crystal; symmetry; case; method; remark; result
MnB; Cmcm; +3% biaxial strain in the (001) plane; LDA; -; "density of states within about 0.2 eV of the Fermi level 0.770 states/eV per atom; mean Fermi velocity 2.439 10⁵ m/s; spin polarisation near the Fermi level 23.76 %; largest spin moment on one atom 1.611 μB"
SnCo2Sc; P4/mmm, #123; P4/mmm order with 67% unlike pairs; r²SCAN; doubtful; "orbital moment of the most magnetic element 0.032 μB; energy relative to the Fm-3m order 106.7 meV/atom"